crystal & space group & system & theory & remark & result \\
\hline
Be$_{2}$Hf$_{3}$Ge$_{2}$ & Immm, #71 & - & r2SCAN & - & magnetic moment 0.00 μB/atom \\
ordered Ba$_{0.125}$Sr$_{0.875}$TiO$_{3}$ & Pm$\bar{3}$m, #221 & - & r2SCANh & without LO-TO splitting & highest optical phonon frequency at Γ 848 cm-1 \\
Hf3ZrO & P3m1 & - & PBEsol & - & B$_{0}$ 132 GPa \\
CdZnAl4O8 & F-43m & - & HSE06 & - & computed band gap 5.06 eV \\
Rh5Si3 & Pbam & (101) surface & PBEsol & - & E$_{surf}$ 2.30 J/m2 \\
ScHTe & P$\bar{6}$m2, #187 & - & HSE06 & - & computed smallest direct gap 1.19 eV \\
MgZn2BeS4 & I-42m & - & r2SCAN+rVV10 & - & magnetic moment 0.00 μB/atom \\
CdNa$_{4}$P$_{2}$ & Cc, #9 & - & G0W0 from r2SCAN (with r2SCAN's spin-orbit coupling added) & - & computed G0W0+SOC direct band gap 1.46 eV; computed energy of the minimum direct gap above E$_{g}$ in G₀W₀ with SO coupling 0.00 eV \\